Calculated properties

monoclinic PdNb₂S₆ in C2/m, N_S (site 1 of 3), 1 of 18 replaced | LDA | density of states within about 0.4 eV of the Fermi energy 0.235 states/eV per atom
orthorhombic Mg₂PtPd₃ in Cmmm | HISS | computed band gap 0.00 eV
tetragonal Nb₂RhCo in P4/mmm, neutral V_Co, supercell size: 32 atoms, reference: pure elements | PET-OMat-S (machine-learned potential) | ΔEf 1.60 eV
monoclinic TaW₂Mo₈ in C2/m, (001) surface, film 11.9 angstroms in thickness | PET-MAD-S 1.6 (machine-learned potential) | surface energy 3.48 J/m²
tetragonal Mg₂TiGa in P4/mmm, neutral Xeᵢ, periodic cell with 32 atoms | r²SCAN | density of states within about 0.4 eV of the Fermi energy 0.552 states/eV per atom
ScNbB3 in Cmcm, (001) surface, 6.2 Å film | HSE06 | work function φ 3.71 eV
orthorhombic GaAlN₂ in Pca2₁, (100) surface, film 8.2 angstroms in thickness | r²SCAN | computed direct band gap 2.618 eV
monoclinic BiSO₃F in P2₁/m, (001) surface, film 12.9 angstroms in thickness | PBEsol | ionization potential (IP) 6.32 eV
tetragonal Y₄Ru₃Ni in I4/mmm | PET-OMat-S (machine-learned potential) | formation energy per atom -0.32 eV/atom
rhombohedral RhPt₄ in R-3m, Pd_Pt (next to 12 Pt), 1 of 28 replaced | r²SCAN+D3(BJ)-ATM | density of states within about 0.4 eV of the Fermi energy 1.487 states/eV per atom
4H-PbI2 in P63mc, sheet, 2 layers | PBEsol+D3 | ionization potential (IP) 6.11 eV
trirutile MgBi₂O₆, Zn_Bi, 1 of 8 replaced | vdW-DF (remark: doubtful: the moment doesn't fit the electron count, so bands are partly filled on this k-mesh) | cell spin magnetic moment 2.895 μB | maximum atom-resolved spin moment 0.385 μB
tetragonal Rh₂Pt₉Au in P4/mmm, neutral Nᵢ, periodic cell with 24 atoms | r²SCAN | largest atomic shift in the host crystal 0.232 angstrom
Hf2TaCo4Ge2Si2 in Imm2 | PET-OMat-S (machine-learned potential) | polycrystalline shear wave velocity 3.170 km/s | Debye temperature from elastic wave velocities 435.0 K
MnRuCoSi in F-43m, neutral Co vacancy, 32-atom cell, from the pure elements | mBEEF (remark: doubtful: it includes the strain energy of another functional's geometry) | ΔEf 1.77 eV
triclinic H₂InAsO₅ in P-1, Si_As, 1 of 4 replaced | r²SCAN | cell spin magnetic moment 1 μB | maximum atom-resolved spin moment 0.568 μB
rhombohedral RbScTe₂ in R-3m, (11-20) surface, film 8.5 angstroms in thickness | r²SCAN | surface energy 0.35 J/m²
rhombohedral Ti₈SiC₃ in R-3m, Ta_Ti (3-fold site), 1 of 16 replaced | PBEsol | substitutional energy 0.31 eV
RuCo3CuAl3 in P4mm, Zn substituting for Al (next to 8 Al, 4 Co, 1 Cu and 1 Ru), 1 in 12 | HSE12s | density of states within about 0.4 eV of the Fermi energy 0.265 states/eV per atom | spin polarization P close to the Fermi level -14.92 % | cell spin magnetic moment 21.59 μB | maximum atom-resolved spin moment 2.382 μB
Sr2NiO3Cl in P4/nmm, (100) surface, 5.7 Å film | HISS | computed band gap 0.00 eV
NbW3Se4Te4 in Pm, neutral Te vacancy (site 2 of 4), 24-atom cell, from the pure elements | r²SCAN (remark: doubtful: it includes the strain energy of another functional's geometry) | ΔEf 2.63 eV
NbAl8 in C2/m, middle pair | PBEsol | density of states within about 0.4 eV of the Fermi energy 0.431 states/eV per atom
post-perovskite MgGeO3 in Cmcm, C substituting for O (4-fold site), 1 in 30 | MACE-MPA-0 (machine-learned potential) | substitutional energy 7.79 eV
hexagonal Zr₄ZnN₃ in P6₃/mmc, Ni_Zn, 1 of 6 replaced | r²SCAN+rVV10 | density of states within about 0.4 eV of the Fermi energy 0.409 states/eV per atom
monoclinic MgRuGa₂ in P2₁/c | r²SCAN | computed band gap 0.00 eV
tetragonal Sc₂Pd₂Sn in P4/mbm | PET-OMAD-S (machine-learned potential) | shear modulus (VRH average) 38.47 GPa | VRH Young's modulus 102.8 GPa | elastic constant C11 161.2 GPa | elastic constant C12 81.98 GPa | elastic constant C13 85.41 GPa | elastic constant C33 123.7 GPa
WPd4Au in Pmmm, Ni substituting for Pd (next to 4 Au, 7 Pd and 1 W), 1 in 24 | r²SCAN+rVV10 | density of states within about 0.4 eV of the Fermi energy 0.563 states/eV per atom
wurtsalt ZnZrN₂, (11-20) surface, film 9.8 angstroms in thickness | HISS | computed direct band gap 3.741 eV
orthorhombic Ca₃RhCu in Pmmn, (001) surface, film 19.4 angstroms in thickness | HSE06 (remark: doubtful) | density of states within about 0.2 eV of the Fermi energy 0.382 states/eV per atom
Ba2Sr7 in P-3m1, (10-11) surface, 10.5 Å film | HSE06 | work function φ 2.47 eV
antifluorite rubidium oxide in Fm-3m, (110) surface, film 19.0 angstroms in thickness | TM | ionization potential (IP) 2.19 eV
rhombohedral Sr₂La₂CoTe₂O₁₂ in R-3 | OFR2 | maximum atom-resolved spin moment 2.603 μB